HBr adsorbed on the TiSi2 (131) facet terminated by silicon and titanium (C54 structure, a axis shortest, c axis longest) by rev-vdW-DF2 (remark: this method missed its lab check; some starts fell apart, so it may be short-lived) -> adsorption energy (negative if bound) -0.68 eV
Si0.5Ge0.5(100) with OH bonded to each dimer's Si and H bonded to its Ge, alternating from side to side along the dimer row, band of the Ge-H stretch of GeH bonded to Ge and two Si (one mode per cell) at the reacting site before the step O-H* + Hf(NMe2)4 → O-Hf(NMe2)3* + HNMe2, A_cell = 1.2 nm² by r2SCAN+rVV10 (remark: one random arrangement of the alloy) -> mean length of the stretching bonds 1.545 Å, Cartesian force constant between the bond's two atoms (along the bond) 14.6 eV/Å²
alpha-quartz silicon(IV) oxide, Na interstitial neighboring a Mg dopant on a Si site (Na_i–Mg_Si), minimum-energy configuration at every charge state by HSEsol (remark: the supercell may bias an open shell's anisotropy; depends on the cell's size; not checked against measurements) -> slope of the formation energy with tensile biaxial strain in the (001) plane (charge 0) -161 meV/%, slope of the formation energy with tensile strain under uniaxial stress along [100] (charge 0, minimum over orientations) -125 meV/%, slope of the formation energy with tensile strain under uniaxial stress along [100] (charge 0, maximum over orientations) -31 meV/%
reaction MoF5* + Si* -> MoF4* + SiF* on silicon-terminated tetragonal MoSi2(112) precovered with 16.9 Si/nm², lateral cell area: 1.24 nm² by optB88-vdW//rev-vdW-DF2 (remark: the same calculation in rev-vdW-DF2 missed its lab check on clean surfaces' barriers; the layer has a lower arrangement that the search missed; the surface itself rearranges; the layer rearranges into a lower form than its reference; the clean surface was searched harder than the layer) -> energy of the transition state less that on the clean surface, both relative to the gas 0.82 eV
grain-boundary diffusion of Si along the (20-21)[1-210] symmetric tilt boundary of hcp Ru by DFT (PBEsol) (remark: the same calculation in r2SCAN missed its lab check) -> energy of the substitutional Si above the most stable state of Si there 0.00 eV, energy of the pair of substitutional Si and a vacancy on Ru sites above the most stable state of Si there 1.78 eV
ZB gallium monoarsenide, Sb dopant on a Ga site (Sb_Ga), μ_tot(q = +2) = 0 μB, μ_tot(q = +1) = 1 μB by HISS -> mass-weighted displacement ΔQ between the charge states (+2/+1) 2.06 amu^½ Å, largest displacement of an atom between the charge states (+2/+1) 0.10 Å
cubic scandium sesquioxide, S diffusing interstitially, path: the lowest for long-range travel, charge +2 by DFT (PBEsol) (remark: a rival form or path lies close; not checked against measurements) -> migration volume (positive if pressure raises the barrier) -1.6 Å³, slope of the migration barrier with tensile biaxial strain in the (001) plane (minimum over orientations) -132 meV/%, slope of the migration barrier with tensile biaxial strain in the (001) plane (maximum over orientations) 265 meV/%, slope of the migration barrier with tensile strain under uniaxial stress along [110] (minimum over orientations) -67 meV/%, slope of the migration barrier with tensile strain under uniaxial stress along [110] (maximum over orientations) 105 meV/%
monoclinic zirconium(IV) oxide, native O interstitial neighboring a Ti dopant on a Zr site (O_i–Ti_Zr), charge -1, spin 1/2, about C1 symmetry, nucleus: O with 2 O at 2.04 to 2.34 Å and 3 Zr at 2.13 to 2.32 Å, part of the defect and with the most spin by r2SCAN on HSE06 geometries (remark: this charge is never the stable one; in a test radical the isotropic part was over 25% off the all-electron value) -> isotropic ¹⁷O hyperfine coupling a -88.5 MHz, axial ¹⁷O hyperfine coupling b (A∥ = a + 2b) -91.5 MHz
o-Hf0.5Zr0.5O2 (Pca2_1) anion-doped with Se on 6.25% of the anion sublattice, zero external stress, single Hf16Zr16O60Se4 SQS cell, concerted ferroelectric switching by O migration across the cation layers via Pbcm by r2SCAN+rVV10 (remark: this method missed its lab check; real films switch at far lower fields) -> intrinsic coercive field from the path's steepest slope (forward) 7.9 MV/cm, intrinsic coercive field from the path's steepest slope (backward) 6.5 MV/cm
fluorinated rutile SnO2(110), with 9.3 F per nm², reaction Sn* + 4 F* + 2 Hacnac(g) → Sn vacancy + SnF2(acnac)2(g) + 2 HF(g) (acnac = 4-iminopent-2-en-2-olate) at a top Sn atom (originally bonded to 5 O and 1 F), 1.29 nm² cell by rev-vdW-DF2//r2SCAN+rVV10 (remark: r2SCAN+rVV10 missed its lab check on which materials etch; sensitive to the slab's thickness) -> overall reaction energy per atom removed 3.84 eV
Si diffusion along the Σ5 (001) twist grain boundary in fcc Rh by DFT (PBEsol) (remark: the same calculation in r2SCAN missed its lab check) -> activation energy including any defect formation (along [310]) 1.97 eV, activation energy including any defect formation (along [-130]) 1.95 eV, activation energy in the easiest direction minus the bulk's -1.29 eV, activation energy in the easiest direction minus the bulk's, plus the segregation energy -1.86 eV
N-incorporated SiO2 on the polar surfaces of 4H-SiC, Si atom (bonded to 4 C at 1.79 to 1.96 Å; 1.8 Å from the defect's centre; 1.4 Å into the 4H-SiC from the interface at the C face (000-1) of 4H-SiC) at a C dangling bond (backed by three Si) (charge -1; 0.9 Å into the 4H-SiC from the interface at the C face (000-1) of 4H-SiC) in a stack by HSE06 ΔSCF (remark: atoms' shifts narrowly missed their lab check; one small model of the interface; the frozen core made Si's shifts 12% too large in test molecules) -> core-level Si 2p binding-energy shift (relative to the mean line inside the 4H-SiC without the defect) -0.68 eV
perovskite BaZrO3 with 1 In for Zr and 1 F for O in 8 formula units, lowest arrangement found, stress-free, space group Pm by HSE06 on r2SCAN+rVV10 geometries (remark: not checked against measurements; its symmetry isn't settled) -> calculated band gap 4.7 eV
amorphous oxide with a metal composition of In:Ga:Zn = 1:1:2, Zn atom (bonded to 4 O at 1.95 to 2.03 Å), quenched, defect-free, sample ID 8 by HSE06 on r2SCAN geometries (remark: such values missed their lab check; a learned potential made the glass) -> quadrupole coupling C_Q of ⁶⁷Zn -12.9 MHz
amorphous Al2O3 on amorphous InGaZn4O7, Zn atom (bonded to 3 O at 2.03 to 2.10 Å and 1 C at 2.05 Å; bonded to the added C; 1.1 Å into the amorphous InGaZn4O7 from the interface) at C on O's site with added H (charge -1; 1.6 Å into the amorphous InGaZn4O7 from the interface) in a stack by hybrid DFT (HSE06) (remark: one small model of the interface) -> intrinsic-atomic-orbital (IAO) charge of Zn (ground state) 1.47 e
V_O near the HfO2/GaN(0001) interface, 4.7 Å into amorphous HfO2 from interface 2 (N face, (000-1), of GaN), site bonded to 3 Hf by TASK (remark: one site in one model; a metastable level in HSE06; the same calculation in HSE06 missed its lab check) -> transition level above valence band of GaN (+1/0) 2.96 eV
third transition state in the aqueous cleavage of the Si-Si bond of Si(OH)3-SiH2SiH3 (a cluster model of silicon) by F⁻, 3 further explicit waters, etchant at 1 mol/L, associative path; at this point: H transfer by B3LYP-D4/C-PCM -> Si-Si distance (bond to the leaving group) 4.089 Å, magnitude of the imaginary frequency 957 cm-1
Si-N bond breaking in silicon nitride (modeled by the cluster Si(NH2)(OH)2-NH2) by an aqueous etchant of HF plus HCl, microsolvated by 3 additional H2O, c(preassociated etchant) = 1 mol/L, associative path by r2SCAN-D4/SMD//B3LYP-D4 (remark: this method missed its lab check) -> Gibbs energy of the third intermediate relative to the separated reactants (adduct, 25 °C) -114.2 kJ/mol, Gibbs energy of the fourth transition state relative to the separated reactants (Si-N breaks, 25 °C) -74.5 kJ/mol, Gibbs energy of the product complex relative to the separated reactants (25 °C) -152.0 kJ/mol
baddeleyite-type hafnium(IV) oxide, Ti dopant on a Hf site neighboring a S dopant on an O site (Ti_Hf–S_O), charge -2, spin 1, on the O site with 3 Hf at a mean 2.08 Å, about C1 symmetry, nucleus: O with 3 Hf at 2.10 to 2.19 Å and 1 Ti at 2.28 Å, 2.28 Å from the atom with the most spin by hybrid DFT (HSE06) -> isotropic ¹⁷O hyperfine coupling a 1.87 MHz, axial ¹⁷O hyperfine coupling b (A∥ = a + 2b) -0.57 MHz, net spin on the atom (in its Voronoi cell) 0.028 electrons, net s spin on the atom (in its PAW sphere) -0.001 electrons, net p spin on the atom (in its PAW sphere) -0.001 electrons
oxygen vacancy (V_O) in amorphous indium gallium zinc oxide with In:Ga:Zn = 4:1:1, EF at the CBM, referenced to ½O2 by HISS (remark: a learned potential made the glass; not checked against measurements) -> standard deviation over samples of the formation energy at the most stable site (charge +2) 0.43 eV
gaseous GeH2(iPr), name: dihydrido(isopropyl)germanium by binary-encounter-Bethe (BEB) theory on Hartree-Fock orbitals with an ωB97M-V threshold (remark: this method missed its lab check) -> peak total electron-impact ionization cross section 12.5 Å²
amorphous Ga-Zn mixed oxide with a molar Ga-to-Zn ratio of 2:1, O atom (bonded to 2 Ga and 1 Zn; 2.81 Å from the defect) at an O vacancy holding two H (charge 0; as two H on metals; the missing O was bonded to 2 Ga and 2 Zn; nearest metals Zn at 1.7 Å, Ga at 2.0 Å, Ga at 2.2 Å, Zn at 2.4 Å and Zn at 3.5 Å) by LAK on r2SCAN geometries (remark: such values missed their lab check; a learned potential made the glass; the sign means little, as η is near 1) -> quadrupole coupling C_Q of ¹⁷O 4.64 MHz
amorphous Ga-Zn mixed oxide with a molar Ga-to-Zn ratio of 1:5, O atom (neighbours Ga at 1.91 Å (which has 5 O), Zn at 1.93 Å (4 O), Zn at 2.05 Å (4 O), Zn at 2.08 Å (4 O); 2.76 Å from the defect) at interstitial H (charge -1; as H on metal; nearest metals Zn at 1.6 Å, Ga at 2.6 Å, Zn at 2.7 Å, Zn at 3.0 Å and Ga at 3.0 Å) by DFT (r2SCAN) (remark: such values missed their lab check; a learned potential made the glass; usually not the lowest form at this charge; includes a lasting rearrangement of the glass; the sign means little, as η is near 1) -> quadrupole coupling C_Q of ¹⁷O 2.20 MHz, field-gradient asymmetry η 0.98
polar o-phase (Pca21) Hf0.5Zr0.5O2 (011) film with 8 layers of metal ions and vacuum on both sides, spontaneous polarization along c, Hf and Zr on alternating atomic planes, substitutional NH on O sites at 1 per 37 Å² of each surface by r2SCAN+rVV10 (remark: not checked against measurements; includes the effect of the field from its faces' net charge; it may have no barrier to the lower form; only metastable) -> excess energy per surface area (mean of both faces, relative to the crystal and free NH3 and H2O at 0 K) 2.496 J/m², energy relative to the bulk monoclinic (P21/c) phase and free NH3 and H2O at 0 K 768.7 meV per cation, energy above the lowest structure found for this film 89 meV per cation